First-principles data

Ba2AlGa3Se8 (space group Pm) was studied in AM05 (remark: doubtful: it includes the strain energy of another functional's geometry), where its E_mix (ref. BaGa₂Se₄ and BaAl₂Se₄, both Cccm) equals 0.328 meV/atom.